Simulation summary

a-Si₀.₇Sr₀.₃O₁.₁₃₃N₀.₃₇₈ was studied in a learned potential, where its mass per unit volume equals 3.215 g/cm3, its number of atoms per unit volume equals 70.08 atoms/nm³ and its average cation coordination number equals 4.859.
a-Ge₂₄As₃₀Te₂₆Se₂₀ was studied in r2SCAN meta-GGA (remark: a learned potential made the glass), where its ε_s equals 16.3.
Co₆₆Y₇B₂₇ amorphous alloy was studied in r2SCAN meta-GGA (remark: a learned potential made the glass), where its density (d) equals 7.577 g/cm3, its ⟨CN⟩ equals 11.7, its bond length (mean) equals 2.428 Å and its E_form equals -0.0570 eV per atom.
a-In₁₈Ge₁₆Te₁₁Se₅₅ was studied in r²SCAN with HSE06's shift (remark: a learned potential made the glass), where its refractive index at 1550 nm equals 2.866.
amorphous 32.3Al₂O₃·29Ta₂O₅·38.7SiO₂ was studied in r2SCAN meta-GGA (remark: a learned potential made the glass), where its E_form equals -2.991 eV per atom.
amorphous Hf65Si18Zr17 oxide was studied in r2SCAN meta-GGA (remark: a learned potential made the glass), where its ε_s equals 16.3.
Within r2SCAN meta-GGA, amorphous 50.4In₂O₃·21.1SiO₂·18SnO₂·10.5WO₃ (remark: a learned potential made the glass) is found to have an ε_s of 14.1.
a-Si₃₈C₃₅O₁₀H₁₇ (mass density 1.880 g cm⁻³) was studied in r²SCAN+rVV10 (remark: a learned potential made the glass), where its Young modulus equals 97.6 GPa, its bond length (mean) equals 1.861 Å, its E_form equals -0.282 eV per atom and its pressure (−Tr(σ)/3) equals -3.6 GPa.